Computed values

We ran AM05 on Au2S (space group Pn-3m) (remark: without LO-TO splitting) and found that its highest Γ-point phonon frequency is 403 cm⁻¹.
We ran PET-OMAD-S (machine-learned potential) on defect chalcopyrite CdGa2Se4 (space group I-4) (+3% biaxial strain in the (001) plane) and found that its E(ε) − E(0) is 5.443 meV atom⁻¹ and its avg. in-plane stress (+ = tension) is 1.121 GPa.